Q: What does DD-PBE0 on HSE06 geometries give for the complex formed by a Ti substitutional on Hf and a Ba substitutional on Hf in monoclinic hafnium(IV) oxide (charge -3, spin 1/2, about C1 symmetry, nucleus: Hf with 7 O at 2.01 to 2.26 Å, 3.84 Å from the atom with the most spin) (remark: hardly checked against measurements for such a metal; the isotropic part lacks core polarization)?
A: The isotropic ¹⁷⁷Hf hyperfine coupling a is 10.3 MHz and the axial ¹⁷⁷Hf hyperfine coupling b (A∥ = a + 2b) is 0.42 MHz.

Task: estimate the DD-PBE0 on HSE06 geometries result for the complex formed by a Zr substitutional on Al and a Hf substitutional on Al in α-aluminum(III) oxide (R-3c) (charge +1, spin 1/2, about C3 symmetry, nucleus: Hf with 6 O at 2.00 to 2.13 Å, part of the defect, 2.75 Å from the atom with the most spin) (remark: hardly checked against measurements for such a metal; the orbital term is left out, and may be large; the isotropic part lacks core polarization).
Answer: isotropic ¹⁷⁷Hf hyperfine coupling a 2.29 MHz and axial ¹⁷⁷Hf hyperfine coupling b (A∥ = a + 2b) 3.95 MHz

Q: What does DD-PBE0 on HSE06 geometries give for La on Hf's site in HfSiO4 (I41/amd) (charge 0, spin 1/2, about C1 symmetry, nucleus: Hf with 8 O at 2.03 to 2.30 Å, 2.09 Å from the atom with the most spin) (remark: the defect's images may have set the spin's place; the isotropic part lacks core polarization)?
A: The isotropic ¹⁷⁷Hf hyperfine coupling a is -18.2 MHz and the axial ¹⁷⁷Hf hyperfine coupling b (A∥ = a + 2b) is -0.61 MHz.

Task: estimate the PBEsol on HSE06 geometries result for the complex formed by a Ta substitutional on Hf and a Sr substitutional on Hf in ordered Hf₀.₅Zr₀.₅O₂ (Pc) (polar orthorhombic phase, Hf and Zr in alternate (001) planes, charge -2, spin 1/2, about C1 symmetry, nucleus: Hf with 7 O at 2.03 to 2.26 Å, 3.75 Å from the atom with the most spin) (remark: hardly checked against measurements for such a metal; the isotropic part lacks core polarization).
Answer: isotropic ¹⁷⁷Hf hyperfine coupling a 1.76 MHz and axial ¹⁷⁷Hf hyperfine coupling b (A∥ = a + 2b) 0.51 MHz